## amorphous SiO2 with 4.1 OH per nm², band of the rock of CH2 bonded to C and N (mixed with the rock of CH3 bonded to C; one mode per cell) at the reacting site before the step (O)2Hf(NEtMe)2* + H2O → (O)2Hf(NEtMe)(OH)* + HNEtMe (earlier: Hf(NEtMe)4 binds at O-H and loses NEtMe as HNEtMe, then the grafted group loses NEtMe as HNEtMe to another O-H), 1.5 nm² cell
rev-vdW-DF2 results
remark: such values missed their lab check in r2SCAN+rVV10; one small patch, and a learned potential made the glass
harmonic normal-mode frequency: 775 cm⁻¹

## Mn interface diffusion at the Cu(111) ∥ Mo(110) CSL interface, domain matching at 10:8 surface unit cells, 5.3° twist, Mo carrying strains of 0.3% and -1.7%
DFT-PBEsol results
remark: the same calculation in r2SCAN missed its lab check; an idealized interface
energy of substitutional Mn above the most favourable Mn configuration there: 0.00 eV
energy of substitutional Mn paired with an Cu-site vacancy, relative to the lowest-energy Mn state there: 1.05 eV

## single interstitial Cr atom in a-InGaZnO4, E_F = E_g/2 above the VBM
HSE06 on r2SCAN geometries results
remark: not checked against measurements; a learned potential made the glass
minimum-energy charge state q: 3 e

## hydroxylated (001) face of monoclinic-phase HfO2 bearing 7.6 bridging OH groups per square nanometer, surface Hf atom (bonded to 6 O, and to 2 F of the adsorbate; 1.3 Å below the adsorbate-free surface's top heavy atom) beside reacted XeF2 (split into Xe (with no bond to the surface) and 2 × F (on Hf)), adsorption density 0.95 nm⁻²
PBEsol ΔSCF on r2SCAN+rVV10 geometries results
remark: its lab check passed, but had no case like this; its calibration, in a metal, may not carry over; other products may be lower; less sure for a transition metal in a compound
Hf 4f7/2 core-level binding energy (CLBE, from the surface's pre-adsorption vacuum level, aligned to one measured peak): 21.45 eV

## clean (100) surface of TiN, one impact of a neutral 25 eV Xe atom, normally incident, impact parameters 1.08 Å (N, at the top) and 1.12 Å (Ti, 0.2 Å below the top), 0 K, depth zero at the highest host atom, positive inward, negative outward
r2SCAN molecular dynamics results
remark: one trajectory, not a mean
depth of the impinging particle after 60.6 fs of simulation time: -1.07 angstrom
depth of the impinging particle after 102.7 fs of simulation time: -0.50 angstrom
depth of the impinging particle after 175.7 fs of simulation time: -1.32 angstrom
depth of the impinging particle after 198.1 fs of simulation time: -1.98 angstrom
depth of the impinging particle after 216.1 fs of simulation time: -2.60 angstrom
depth of the impinging particle after 250.6 fs of simulation time: -3.90 angstrom

## Si(111) fully capped with H on top Si sites, 5.2 nm⁻² of which have been exchanged for Cl, one impact of a neutral 50 eV Ar atom, normal incidence, aimed 0.1 Å from the highest Si atom, on a line passing 0.10 Å from an H 1.5 Å above the top and 0.10 Å from an Si at the top, slab at 0 K, at the moment of greatest force on the projectile
PBEsol on r2SCAN geometries results
remark: not checked against measurements; one trajectory, not a mean
potential energy relative to the slab at rest and the projectile at infinity: 12.08 eV

## I-adsorbed InP(110) (θ = 4.1 I/nm², initially adsorbate-free surface), removal of one surface atom as InI3(g), cell area 1.47 nm²
HSE06//r2SCAN+rVV10 results
remark: not checked against measurements; a rebuilt layer, which a real surface needn't reach; an upper bound
removal energy at the easiest site found, with any ligands taken from the surface: 2.92 eV

## zinc-blende GaAs in F-43m, Ga on As's site next to interstitial H, in its lowest form at each charge
hybrid DFT (HSE06) results
lowest principal elastic dipole moment at charge 0 (positive sign: defect expands the lattice): 1.1 eV
second-largest principal component of the elastic dipole tensor for charge state 0 (positive if the defect expands the lattice): 7.5 eV
largest principal value of the elastic dipole tensor in charge state 0 (positive for lattice expansion): 7.8 eV

## the reactant complex of the gas-phase ligand exchange SnCl2 + Si(CH3)3(N(CH3)2) → Sn(N(CH3)2)Cl + SiCl(CH3)3, singlet
PBE0-D3(BJ)//ωB97X-D3(BJ) results
remark: not checked against measurements
ΔH_298 with respect to the isolated reactants: -96.7 kJ mol⁻¹

## product complex of the gas-phase protolysis Nb((CH3)3CN)(N(CH3)2)3 + (CH3)2NNH2 → Nb(CH3N(CH3)NH)((CH3)3CN)(N(CH3)2)2 + HN(CH3)2, spin singlet
ωB97X-D3(BJ) results
d(Nb–N) for the bond broken by the reaction: 2.37 angstrom
Mayer bond index of the Nb-N bond that the reaction cleaves: 0.36
d(H–N) for the bond broken by the reaction: 2.31 angstrom
Mayer bond index of the H-N bond that the reaction cleaves: 0.00
niobium–nitrogen distance for the bond that the reaction forms: 2.11 angstrom
Mayer bond order for the niobium–nitrogen bond established in the course of the reaction: 0.81

## amorphous multicomponent oxide with In, Ga and Zn cations in a mole ratio of 2:1:3, In atom (neighbours O at 2.06, 2.09, 2.12, 2.19 and 2.44 Å; nearest metal Ga at 3.40 Å; 2.34 Å from the defect) at an O vacancy (charge +2; the missing O was bonded to 2 In and 2 Zn; nearest metals In at 2.3 Å, In at 2.6 Å, Zn at 2.7 Å, Zn at 3.0 Å and Zn at 3.1 Å)
DFT (r2SCAN) results
remark: such values missed their lab check, which had only other elements; a learned potential made the glass; the sign means little, as η is near 1
¹¹⁵In C_Q: -143 MHz
quadrupolar asymmetry: 0.97

## 4H-CSi, complex formed by aluminum substituting for silicon and boron substituting for carbon, 4H polytype, charge +4, C3v symmetry, local vibrational mode: the 2nd highest of 2, mostly of atoms other than the defect's B, in a phonon gap
RPBE at r2SCAN's lattice results
remark: its lab check passed, but had no case like this
mode frequency (harmonic): 666 cm⁻¹

## unsupported (111) nanosheet comprising 6 cationic layers of orthorhombic Pca21-Hf0.5Zr0.5O2, polar axis c, Hf and Zr in alternate planes, 1×2 cell, with 2 × (OH⁻ added on the positive face and H⁺ added on the negative face), doped with 1 Si for Hf per 91 Å² cell, dopants in the outermost cation layer at the polarization's positive face
PBEsol on r2SCAN+rVV10 geometries results
remark: not checked against measurements; includes a lasting rearrangement of the host
E_sol (α-cristobalite in, m-HfO2 out): 0.554 eV per Si

## TiSi in Pnma, S trapped at a vacancy of Si
RPBE on rescaled r2SCAN geometries results
remark: not checked against measurements
log10 of the vacancy concentration per host atom required to trap 50% of the S at 100 °C: -67.0
log10 of the vacancy concentration per host atom required to trap 50% of the S at 400 °C: -37.4
log10 of the vacancy concentration per host atom required to trap 50% of the S at 800 °C: -23.7

## NbAl3 in I4/mmm, W on Al's site, the lowest of the inequivalent sites
DFT (r2SCAN) results
q_Bader(W): -1.47 e
atomic magnetic moment of tungsten: 0.43 μ_B
relaxation volume: 2.9 Å^3
d_min(W-Nb): 2.75 angstrom
d_min(W-Al): 2.86 angstrom

## Al2O3 in R-3c, (01-12) cleavage through a layer of interstitial H, corundum lattice, H sheet concentration 4.1 at./nm² (1 per primitive surface unit cell), cell neutral overall, parted between atomic planes initially 1.35 Å apart, both halves ending in O
DFT (r2SCAN) results
energy per unit area to pull the two half-crystals rigidly apart by 2.2 Å: 3.991 J/m2
unrelaxed W_sep at large separation: 4.196 J/m2